- η-Fe2Ti4O: r2SCAN shortest Ti–O bond length 2.12 angstrom, shortest Ti–Fe bond length 2.45 angstrom
- hexagonal CoMgLa (space group P-62m): r2SCAN shortest Mg–Co bond length 2.71 angstrom, shortest La–Co bond length 3.08 angstrom
- hexagonal La3N2Cl (space group P63/mmc): r2SCAN shortest La–N bond length 2.47 angstrom, shortest La–Cl bond length 3.16 angstrom
- SrSn(PO4)2 (space group P-3): r2SCAN shortest P–O bond length 1.51 angstrom, shortest Sn–O bond length 2.03 angstrom, shortest Sr–O bond length 2.84 angstrom
- monoclinic SnPbLi2SeS3 (space group Cm): r2SCAN shortest Sn–S bond length 2.40 angstrom, shortest Li–S bond length 2.44 angstrom, shortest Sn–Se bond length 2.52 angstrom, shortest Pb–S bond length 2.84 angstrom
- hexagonal Co3Mg2Si (space group P63/mmc): r2SCAN smallest cobalt–cobalt separation d_min 2.37 angstrom, shortest Co–Si bond length 2.41 angstrom, shortest Mg–Co bond length 2.79 angstrom
- monoclinic Na2Ru(NO)(NO2)4(OH)·2H2O (space group C2/m): r2SCAN shortest H–O bond length 0.96 angstrom, shortest N–O bond length 1.14 angstrom, shortest Ru–N bond length 1.75 angstrom, shortest Na–O bond length 2.33 angstrom
- sinnerite (Cu6As4S9): r2SCAN shortest As–S bond length 2.21 angstrom, shortest Cu–S bond length 2.27 angstrom
- Yb2C3 (space group I-43d): r2SCAN smallest carbon–carbon separation d_min 1.31 angstrom, shortest Yb–C bond length 2.51 angstrom
- rhombohedral Pb2PoI2 (space group R-3m): r²SCAN+rVV10 shortest Pb–I bond length 3.24 angstrom, shortest Pb–Po bond length 3.31 angstrom
- Cs4Y3ScTe8 (space group R-3m): r²SCAN+rVV10 shortest Sc–Te bond length 3.00 angstrom, shortest Y–Te bond length 3.09 angstrom, shortest Cs–Te bond length 3.74 angstrom
- Li2GdTmF8 (space group I-4): r2SCAN shortest Li–F bond length 1.89 angstrom, shortest Tm–F bond length 2.20 angstrom, shortest Gd–F bond length 2.28 angstrom
- rhombohedral AlIr2Sc4 (space group R-3m): r2SCAN shortest Sc–Ir bond length 2.71 angstrom, shortest Sc–Al bond length 2.88 angstrom
- hexagonal SnTa3B2 (space group P63/mmc): r2SCAN shortest Ta–B bond length 2.22 angstrom, shortest Ta–Sn bond length 2.96 angstrom
- orthorhombic InY3Ge2 (space group Pnma): r2SCAN shortest In–Ge bond length 2.70 angstrom, shortest Y–Ge bond length 2.81 angstrom
- K10SrSn12 (space group I-43m): r2SCAN smallest tin–tin separation d_min 2.93 angstrom, shortest Sr–Sn bond length 3.50 angstrom, shortest K–Sn bond length 3.65 angstrom
- rhombohedral HgAg3K3Br8 (space group R-3m): r²SCAN+rVV10 shortest Hg–Br bond length 2.85 angstrom, shortest Ag–Br bond length 2.89 angstrom, shortest K–Br bond length 3.20 angstrom
- tetragonal Zn2V (space group I4/mmm): r2SCAN smallest vanadium–vanadium separation d_min 2.63 angstrom, smallest zinc–zinc separation d_min 2.63 angstrom
- tetragonal Pd4MgLa2Sb3 (space group P-4m2): r2SCAN shortest Pd–Sb bond length 2.60 angstrom, shortest Mg–Pd bond length 2.67 angstrom, shortest La–Sb bond length 3.38 angstrom
- tetragonal Mn2Cs3Br7 (space group I4/mmm): r²SCAN+U+rVV10 shortest Mn–Br bond length 2.65 angstrom, shortest Cs–Br bond length 3.59 angstrom
- SrPtGa6 (space group P4/mmm): r2SCAN smallest gallium–gallium separation d_min 2.48 angstrom, shortest Pt–Ga bond length 2.58 angstrom, shortest Sr–Ga bond length 3.33 angstrom
- trigonal Mo2VSe2S4 (space group P3m1): r²SCAN+rVV10 shortest Mo–S bond length 2.41 angstrom, shortest V–Se bond length 2.46 angstrom
- cubic ordered Sr0.5Ca0.5Pt2 (space group F-43m): r2SCAN smallest platinum–platinum separation d_min 2.73 angstrom, shortest Ca–Pt bond length 3.21 angstrom, shortest Sr–Pt bond length 3.21 angstrom
- Ba2SrS3 (space group Immm): r²SCAN+rVV10 shortest Sr–S bond length 3.05 angstrom, shortest Ba–S bond length 3.14 angstrom
- C11H9N5O6 (space group P-1): r²SCAN+rVV10 shortest H–N bond length 1.01 angstrom, shortest C–H bond length 1.08 angstrom, shortest O–N bond length 1.22 angstrom, shortest C–O bond length 1.25 angstrom, shortest C–N bond length 1.31 angstrom, smallest carbon–carbon separation d_min 1.37 angstrom
- filled skutterudite Ru4PrP12: r2SCAN smallest phosphorus–phosphorus separation d_min 2.29 angstrom, shortest Ru–P bond length 2.36 angstrom, shortest Pr–P bond length 3.12 angstrom
- tetragonal Cu3Mg (space group I4/mmm): r2SCAN smallest copper–copper separation d_min 2.63 angstrom, shortest Mg–Cu bond length 2.63 angstrom
- hexagonal Ga4Zn2Ba3 (space group P-6m2): r2SCAN smallest gallium–gallium separation d_min 2.54 angstrom, shortest Zn–Ga bond length 2.54 angstrom, smallest zinc–zinc separation d_min 2.54 angstrom, shortest Ba–Ga bond length 3.60 angstrom, shortest Ba–Zn bond length 3.60 angstrom
- Cu2AuAsSe4 (space group I-42m): r2SCAN shortest Cu–Se bond length 2.39 angstrom, shortest As–Se bond length 2.44 angstrom, shortest Au–Se bond length 2.59 angstrom
- orthorhombic Ir3Rh2La2B4 (space group Fmmm): r2SCAN shortest Ir–B bond length 2.13 angstrom, shortest Rh–B bond length 2.22 angstrom, shortest La–B bond length 3.04 angstrom
- trigonal Fe31Si12 (space group P321): r2SCAN shortest Fe–Si bond length 2.33 angstrom, smallest iron–iron separation d_min 2.45 angstrom
- B19 PtV: r2SCAN smallest platinum–platinum separation d_min 2.70 angstrom, smallest vanadium–vanadium separation d_min 2.70 angstrom